| Crystal | Symmetry | System | Functional | Remark | Result | measured |
|---|---|---|---|---|---|---|
| monoclinic Ra<sub>2</sub>P<sub>2</sub>Se<sub>6</sub> | P2<sub>1</sub>/c, monoclinic | - | G₀W₀@r2SCAN (with r2SCAN's spin-orbit coupling added) | - | calculated E<sub>g</sub>^dir (G0W0+SOC) 3.69 eV; calculated E<sub>g</sub>,dir − E<sub>g</sub> (G0W0+SOC) 0.15 eV | - |
| CsAs | P212121 | - | r2SCAN+rVV10 | - | calculated E<sub>g</sub>^dir 0.81 eV | - |
| TlSeH | I4/m | - | G0W0 with spin-orbit coupling | - | calculated E<sub>gap</sub> 1.4 eV | - |
| Ba2Al2Ge2WO12 | P312 | temperature: 300 | Boltzmann equation in PET-MAD, on a structure that the potential relaxed and DFT didn't | - | isotropic average of the lattice thermal conductivity κ<sub>l</sub> at 300 K from MLP-based BTE calculations 3.46 W m-1 K-1; Tr(κ<sub>L</sub>)/3 of the isotope-pure crystal at 300 K from the phonon Boltzmann equation with an ML interatomic potential 3.50 W m-1 K-1; MLIP-BTE average phonon linewidth normalized by frequency at 300 K 2.4 %; coherence (tunnelling) conductivity normalised to total κ<sub>L</sub> at 300 K (BTE, MLIP force constants) 12 %; relative weight of the four-phonon channel in the scattering of phonons that carry heat, from MLIP-based Boltzmann transport at 300 K 6 %; thermal-conductivity-weighted median phonon mean free path at 300 K from the BTE with a machine-learning interatomic potential 10.0 nm | - |
| mixed-valence perovskite CsAuCl<sub>3</sub> | - | - | r2SCAN+rVV10 | without LO-TO splitting | highest-frequency Γ mode without LO–TO splitting 330 cm-1 | - |
| tetragonal YPt<sub>5</sub>P | P4/mmm, tetragonal | - | GGA-PBEsol | - | resistivity ρ at 300 K 17 μΩ-cm | - |
| tetragonal SrCaPb<sub>2</sub>S<sub>4</sub> | P4/nmm, tetragonal | - | r²SCAN | - | electron DOS mass 1.26 m_e; lightest principal electron mass 0.21 m_e; m*<sub>e</sub> along the heaviest axis 17.32 m_e; splitting between the lowest and next conduction bands at the conduction band minimum 0.03 eV; hole DOS mass 1.43 m_e; effective hole mass m<sub>h</sub>* along the direction of smallest mass 0.20 m_e | - |
| ThCr2Si2-type SmCo₂Si₂ | - | - | r²SCAN | - | volume per atom 15 Å³/atom | - |
| LuNiIn4 | Cmcm | - | r2SCAN, from the optical spectrum | - | ħω_p (Drude) 4.36 eV | - |
| Pd3Bi2Se2 | C2/m | - | r²SCAN | - | Fermi velocity (RMS average) 6.02 10⁵ m/s; ω<sub>p</sub>,mid/ω<sub>p</sub>,min 1.2 | - |
| orthorhombic KSnSeCl | Pmn2<sub>1</sub>, orthorhombic | - | r2SCAN+rVV10 | - | D<sub>calc</sub> 3.90 g/cc; atomization energy per atom 3.44 eV per atom | - |
| cubic Li<sub>2</sub>ZnGa | F-43m, cubic | - | GGA-PBEsol | - | electrical resistivity of a square nanowire 8 nm wide at 300 K 18.6 μΩ-cm | - |
| cubic Li<sub>6</sub>Au<sub>7</sub>Al<sub>16</sub> | Fm-3m, cubic | - | GGA-PBEsol | - | D<sub>calc</sub> 6.26 g/cc; density of states at the Fermi level 0.33 per eV per atom | - |
| LiTi2TaS6 | P-3m1 | - | r2SCAN+rVV10 | - | spectral width of the transparent region above the lowest plasmon frequency 0.00 eV; width of the spectral range with hyperbolic behavior 0.36 eV; chroma 12; L* 65; color coordinate a* 1; CIE b* 12 | - |
| rhombohedral Li<sub>13</sub>Pb<sub>3</sub> | R-3m, rhombohedral | - | r²SCAN | - | D<sub>calc</sub> 3.95 g/cc; atomization energy per atom 2.13 eV per atom; density of states at the Fermi level 0.27 per eV per atom | - |
| L12 ZrRh<sub>3</sub> | Pm-3m, cubic | - | PBEsol with the coupling to phonons | - | electronic heat capacity coefficient γ<sub>el</sub> 11.64 mJ/(mol K²) | - |
| triclinic Pr<sub>3</sub>CBr<sub>5</sub> | P-1, triclinic | - | r2SCAN+rVV10 | 4f moments left out | net spin moment 0.0 μB per atom | - |
| orthorhombic Li<sub>2</sub>MnO<sub>3</sub> | Immm, orthorhombic | - | r2SCAN+U | - | net spin moment 0.0 μB per atom | - |
| tetragonal Ca<sub>2</sub>MgIn<sub>3</sub> | P4/mmm, tetragonal | - | r²SCAN | - | volume per atom 26 Å³/atom | - |
| orthorhombic LiCa<sub>2</sub>Si<sub>3</sub> | Fmmm, orthorhombic | - | r²SCAN | - | D<sub>calc</sub> 2.23 g/cc; E<sub>hull</sub> (compound itself excluded from the hull) 28 meV/atom; atomization energy per atom 3.78 eV per atom; density of states at the Fermi level 0.20 per eV per atom | - |
| 2H-PbI2 | P-3m1 | - | r2SCAN+rVV10 | - | lowest optical phonon frequency 59 cm-1; highest optical phonon frequency for q → 0 including the nonanalytic term 125 cm-1 | - |
| tetragonal Ba<sub>2</sub>HfSi<sub>2</sub>O<sub>8</sub> | P4bm, tetragonal | - | GW (G₀W₀@r2SCAN) | - | calculated E<sub>gap</sub> 7.1 eV | - |
| tetragonal BaIr<sub>2</sub>P<sub>2</sub> | I4/mmm, tetragonal | compare: structure | BEEF-vdW against the same structure | - | BEEF-vdW excess energy over the more stable structure reported for the trial 15 meV/atom | - |
| tetragonal AgInGeSe<sub>4</sub> | I-4, tetragonal | - | HSE | - | calculated E<sub>gap</sub> 2.0 eV | AgInGeSe4 (tetragonal): band gap = 1.58 eV |
| rhombohedral CoMnF<sub>4</sub> | R-3m, rhombohedral | - | r2SCAN+U | - | calculated E<sub>gap</sub> 3.8 eV | - |
| rhombohedral Ba<sub>2</sub>La<sub>2</sub>MgW<sub>2</sub>O<sub>12</sub> | R-3, rhombohedral | - | r²SCAN | - | E<sub>form</sub> -3.1 eV per atom | - |
| tetragonal Rh<sub>2</sub>Be | I4/mcm, tetragonal | - | GGA-PBEsol | - | E<sub>form</sub> -0.3 eV per atom | - |
| NaPF6 | P6322 | - | r2SCAN, of the electrons alone, at long wavelengths | - | birefringence 0.009; refractive index 1.273 | - |
| PdH | R3m | - | linear response in PBEsol | - | electron-phonon coupling constant λ 1.76 | - |
| trigonal PbY<sub>2</sub>I<sub>2</sub> | P-3m1, trigonal | - | HSE | - | calculated E<sub>gap</sub> 0.3 eV | - |
| trigonal MgGaBi<sub>3</sub>Te | P-3m1, trigonal | - | rev-vdW-DF2 | - | volume per atom 33 Å³/atom | - |
| rhombohedral InZr<sub>2</sub>NS<sub>2</sub> | R-3m, rhombohedral | - | r2SCAN+rVV10 | - | D<sub>calc</sub> 5.45 g/cc; E<sub>hull</sub> (compound itself excluded from the hull) 93 meV/atom; atomization energy per atom 5.80 eV per atom; density of states at the Fermi level 0.28 per eV per atom | - |